First-principles data

[PBE+D3(BJ)] As2SSeBr2 (P21/m, monoclinic): mean distance from Br to its 2 nearest neighbours = 2.795 Å